Calculated properties

## WMo6 (R-3), (11-20) surface, 5.9 Å film
PBEsol results
surface formation energy: 3.42 J/m²

## Ti3Ta3C4Si2 (P3m1, #156), neutral missing C atom (site 3 of 4), 48-atom cell, from the pure elements
r2SCAN results
remark: doubtful: it includes the strain energy of another functional's geometry
energy of formation: 2.33 eV

## Cu3Au-type MnNi3, (111) face, 4.1 Å film
MEAM (force field) results
surface formation energy: 1.56 J/m²

## Ti3TaNi2Al6 (P2/m, #10), (100) face, 20.2 Å film
PBEsol results
calculated bandgap: 0.00 eV

## Cu3AgIn4S8 (C2)
SevenNet-0+D3(BJ) (machine-learned potential) results
volume: 21.7 Å3/atom

## GeSi9 (R3m, #160), neutral missing Si atom (site 8 of 9), 40-atom cell, Ge-rich
PET-OMAD-S (machine-learned potential) results
energy of formation: 3.04 eV

## W2SeTe3 (C2/m, #12), two-dimensional crystal, 1 layer
rev-vdW-DF2 results
remark: doubtful
valence band maximum below the vacuum level: 4.84 eV

## Sc3Al (Pm-3m, #221), (111) face, 12.6 Å film
PBEsol results
work function Φ: 3.81 eV

## CrNiTe2 (P-3m1), (11-20) surface, 8.0 Å film
PBEsol results
net spin moment: 0.68 Bohr magnetons per atom

## CoNiGeSi (Pmc21, #26), (010) face, 11.6 Å film
PBE results
density of states N(E) averaged over approximately EF ± 0.2 eV: 0.370 states/eV per atom

## GeSi4C (Cm, #8), (010) face, 3.6 Å film
LDA results
electron affinity (EA): 4.44 eV

## Ga2Al3P5 (Cm, #8), (010) face, 3.9 Å film
MACE-MPA-0 (machine-learned potential) results
surface formation energy: 0.73 J/m²

## TiSn3S8 (R-3m, #166), neutral native Sn interstitial, 24-atom cell
BLYP results
calculated energy separation between the highest filled and lowest empty states: 0.000 eV

## V2CO (R-3m), (11-20) surface, 7.3 Å film
PBEsol results
surface formation energy: 2.65 J/m²

## orthorhombic Cu2CdGeS4, Cl-on-S substitution (site 2 of 3), 1 in 16
PBE results
a-axis length: 7.771 angstrom
cell parameter along the b axis: 6.631 angstrom
lattice constant c: 6.453 angstrom
average nearest-neighbor distance at the 4-coordinate dopant site: 2.600 angstrom
relative change in volume per atom: 1.830 %

## BiAs (R3m, #160), (11-20) face, 4.2 Å film
PBEsol results
remark: doubtful: this method may have relaxed the cell to another structure than the given one
surface formation energy: 0.36 J/m²